DFT results

Crystal & Space group & Functional & Remark & Enthalpy of formation [eV/atom] \\
\hline
Ag2Ni5 & I4/mmm & DFT-PBEsol & - & 0.13 \\
AgIrPt4Al8 & P2/m & DFT-HSE06 & - & -0.98 \\
MgCdY6Al4 & P4/mmm & DFT (LDA) & doubtful: it includes the strain energy of another functional's geometry & -0.40 \\
In4SnSb2Se & Ama2 & DFT-r2SCAN & - & -0.25 \\